Compound; Symmetry; System; Theory; Maximum atom-resolved spin moment [μB]
Rb4MoS4; No. 215; -; DFT-PBEsol; 1.339
CsGaS2-mC16; -; v_Cs^{0} defect, 32-atom simulation cell; r²SCAN+D3(BJ); 0.058
ordered AlP0.75As0.25; No. 115; v_As^{0} defect, 32-atom simulation cell, +1.5% equibiaxial strain parallel to (001); DFT-PBE; 0.046
ordered Hf0.5Zr0.5O2; No. 65; v_Hf^{0} defect, 24-atom simulation cell; DFT-PBE; 0.560